Simulation summary

a-In–Ga–Zn–O with cation ratio In:Ga:Zn = 1:3:6, 21 Ga atoms, pristine structure from quench run 7 by HSE06 on r2SCAN geometries (remark: such values missed their lab check; a learned potential made the glass) => avg. ⁷¹Ga QCC magnitude (C_Q, all sites) 14.8 MHz, mean gallium-71 quadrupolar coupling magnitude C_Q for the 20 atoms with 4 oxygen nearest neighbours 15.2 MHz
a-In–Ga–Zn–O with cation ratio In:Ga:Zn = 1:1:4, 12 Ga atoms, pristine structure from quench run 5 by DFT-r2SCAN (remark: such values missed their lab check; a learned potential made the glass) => avg. ⁷¹Ga QCC magnitude (C_Q, all sites) 12.0 MHz
amorphous Ga-Zn-O with Ga:Zn = 1:5, 12 Ga atoms, pristine structure from quench run 6 by HSE06 on r2SCAN geometries (remark: such values missed their lab check; a learned potential made the glass) => avg. ⁷¹Ga QCC magnitude (C_Q, all sites) 14.2 MHz, mean gallium-71 quadrupolar coupling magnitude C_Q for the 8 atoms with 4 oxygen nearest neighbours 14.0 MHz, mean gallium-71 quadrupolar coupling magnitude C_Q for the 4 atoms with 5 oxygen nearest neighbours 14.5 MHz